Simulation summary

crystal	system	method	intrinsic atomic orbital charge on Ni [e]	intrinsic atomic orbital charge on the methanesulfonate ligand [e]	mean intrinsic atomic orbital charge per water ligand [e]	intrinsic atomic orbital charge on the most positive H [e]	spin population on Ni
aqueous [Ni(CH3O3S)(H2O)5]⁺	octahedral, triplet, ligand bound by 1 sulfuryl O; ligand, in any protonation state: methanesulfonate	ωB97M-V/SMD//B3LYP-D4 with no outer waters	1.40	-0.77	0.07	0.436	1.78